Calculated properties

Compound	Space group	Theory	Remark	Result
Tl$_3$Cd$_2$I$_7$	Pbam	r2SCAN+rVV10	has imaginary modes	most imaginary phonon frequency -27 cm-1; highest phonon frequency 170 cm-1; highest longitudinal phonon frequency at gamma 170 cm-1
Ag$_2$ZnF$_5$	Cc	DFT (r2SCAN)	has imaginary modes	most imaginary phonon frequency -38 cm-1; highest phonon frequency 518 cm-1; highest longitudinal phonon frequency at gamma 518 cm-1
LaMn3Rh4O12	Im-3	r2SCAN+U	has imaginary modes	most imaginary phonon frequency -84 cm-1; highest phonon frequency 670 cm-1; highest longitudinal phonon frequency at gamma 670 cm-1
Bi$_4$O$_4$Se$_3$	Amm2	DFT (r2SCAN)	has imaginary modes	most imaginary phonon frequency -24 cm-1; highest phonon frequency 493 cm-1; highest longitudinal phonon frequency at gamma 469 cm-1
Bi$_2$Ta$_6$O$_{19}$	P6$_3$/mcm	DFT (r2SCAN)	has imaginary modes	most imaginary phonon frequency -426 cm-1
BaBi$_2$O$_5$	Cmcm	DFT (r2SCAN)	has imaginary modes	most imaginary phonon frequency -452 cm-1
Ba$_3$Fe$_2$O$_8$	C2/m	r2SCAN+U	has imaginary modes	most imaginary phonon frequency -32 cm-1; highest phonon frequency 813 cm-1; highest longitudinal phonon frequency at gamma 802 cm-1
FeHfF$_6$	Immm	r2SCAN+U	has imaginary modes	most imaginary phonon frequency -186 cm-1; highest phonon frequency 665 cm-1
TaClF$_8$	Pcca	r2SCAN+rVV10	has imaginary modes	most imaginary phonon frequency -23 cm-1; highest phonon frequency 780 cm-1
6H-BTO	-	DFT (r2SCAN)	has imaginary modes	most imaginary phonon frequency -123 cm-1; highest phonon frequency 776 cm-1
BaLaScO4	I4mm	DFT (r2SCAN)	has imaginary modes	most imaginary phonon frequency -141 cm-1; highest phonon frequency 750 cm-1; highest longitudinal phonon frequency at gamma 670 cm-1
CaAg2TiF8	P2/m	DFT (r2SCAN)	has imaginary modes	most imaginary phonon frequency -78 cm-1; highest phonon frequency 667 cm-1; highest longitudinal phonon frequency at gamma 667 cm-1
BaCa$_3$(CO$_3$)$_4$	R32	DFT (r2SCAN)	has imaginary modes	most imaginary phonon frequency -44 cm-1; highest phonon frequency 1577 cm-1; highest longitudinal phonon frequency at gamma 1577 cm-1
BaSi$_2$O$_2$N$_2$	Pbcn	DFT (r2SCAN)	has imaginary modes	most imaginary phonon frequency -15 cm-1; highest phonon frequency 1092 cm-1
SrPt$_3$P	P4/nmm	DFT (r2SCAN)	has imaginary modes	most imaginary phonon frequency -17 cm-1; highest phonon frequency 436 cm-1
SnMoF$_5$	C2/c	r2SCAN+U	has imaginary modes	most imaginary phonon frequency -73 cm-1; highest phonon frequency 571 cm-1